Computed values

- SrRhAs (space group P63/mmc), Ba substituting for Sr, 1 in 8: r2SCAN meta-GGA density of states within about 0.4 eV of the Fermi level 0.769 states/eV per atom
- TaNb4VC3 (space group P3m1), Si substituting for C (next to 3 Nb and 3 V), 1 in 12: r2SCAN meta-GGA density of states within about 0.4 eV of the Fermi level 0.471 states/eV per atom
- Zr2PtGe2 (space group P4/mbm): revTPSS (remark: doubtful: the average over energy may be far from the value at the Fermi level itself, and can even change the other way) density of states within about 0.4 eV of the Fermi level 0.479 states/eV per atom
- Ba2Ag3HgGa6 (space group P-6m2): r2SCAN meta-GGA density of states within about 0.4 eV of the Fermi level 0.352 states/eV per atom, shear modulus (Hill average) 25.81 GPa, Young's modulus (Hill average) 67.51 GPa, highest zone-centre vibration of the computed cell 189.3 cm⁻¹, Poisson's ratio (Hill average) 0.308, longitudinal speed of sound in a polycrystal 3.485 km/s
- Sr2Au4ZnGe3 (space group P-4m2), V_Au^× (site 2 of 3), 30-atom host supercell: DFT (PBEsol) density of states within about 0.4 eV of the Fermi level 0.428 states/eV per atom
- LaCuO3 (space group R-3c): HSE06 hybrid DFT density of states within about 0.4 eV of the Fermi level 0.186 states/eV per atom
- RhCu4Ag4 (space group I4/mmm): r2SCAN+SOC density of states within about 0.4 eV of the Fermi level 0.420 states/eV per atom
- FeRh2S4 (space group I4_1/amd), V_Rh^×, 28-atom host supercell: mBEEF density of states within about 0.4 eV of the Fermi level 0.582 states/eV per atom
- PdTe5 (space group P2/m): vdW-DF3-opt1 density of states within about 0.4 eV of the Fermi level 0.436 states/eV per atom
- Mn2FeCoN4 (space group I-4), Zn_Mn (site 1 of 2), 1 of 8 replaced: DFT-LDA density of states within about 0.4 eV of the Fermi level 0.715 states/eV per atom
- Mg2RuIn (space group P6_3/mmc), Pb_In, 1 of 8 replaced: DFT (PBEsol) density of states within about 0.4 eV of the Fermi level 0.552 states/eV per atom
- Ba2Zn3In2 (space group C2/m), V_Ba^×, 28-atom host supercell: r2SCAN meta-GGA density of states within about 0.4 eV of the Fermi level 0.640 states/eV per atom
- LaRhP (space group I4_1md), Sb_P, 1 of 10 replaced: r2SCAN-L density of states within about 0.4 eV of the Fermi level 0.583 states/eV per atom
- In5NAs4 (space group Imm2), Fe_In (next to 2 N), 1 of 15 replaced: DFT (PBEsol) (remark: doubtful: it relaxed to a cell whose proportions differ from the given one's by over 8%) density of states within about 0.4 eV of the Fermi level 0.209 states/eV per atom, spin polarisation near the Fermi level -0.47 %, net spin moment of the cell 3.972 μB, largest spin moment on one atom 3.041 μB
- ordered In0.5Al0.5As (space group Amm2): TASK density of states within about 0.4 eV of the Fermi level 0.275 states/eV per atom
- Pt5Ni3Si8 (space group Pm): HSEsol density of states within about 0.4 eV of the Fermi level 0.195 states/eV per atom